First-principles data

When Mn6AuAlC2 (P4/mmm) is calculated with r2SCAN meta-GGA, the net moment is 1.74 μB/atom. When Fe₉Co₇ (Pm-3m) (uniaxial [110] strain of -2.4%, laterally clamped) is calculated with DFT (PBE), the net moment is 2.28 μB/atom. We ran DFT (PBEsol) on MnAl (manganese aluminum) (Pm-3m) and found that its net moment is 0.93 μB/atom. We ran r2SCAN meta-GGA on Co2SeO4F2 (C2/c) and found that its net moment is 0.00 μB/atom. When spinel MnRh₂O₄ is calculated with DFT (PBE), the net moment is 0.00 μB/atom. We ran r2SCAN+rVV10 on HfVNb2N4 (P2/m) (remark: doubtful: the run may have ended in a false, metastable or unconverged electronic or spin state) and found that its net moment is 0.01 μB/atom. We ran DFT-LDA on Fe₄SnGe₇ (Amm2) (+2% biaxial strain parallel to (100), zero out-of-plane strain) and found that its net moment is 0.47 μB/atom. When FePtB2 (Amm2) is calculated with PW91, the net moment is 0.31 μB/atom. When CoRu₃Ni₂Si₃ (P3m1) (at the lattice parameters of CoPt₃Ni₂Si₃) is calculated with vdW-DF-C09, the net moment is 0.28 μB/atom. We ran DFT-LDA on MnTe (manganese(II) telluride) (Fm-3m) (in the ferromagnetic phase) and found that its net moment is 2.18 μB/atom. We ran DFT-LDA on Mn₂FeCo (P4/mmm) and found that its net moment is 1.71 μB/atom. When FeBC (P6₃mc) is calculated with DFT (PBE), the net moment is 0.88 μB/atom.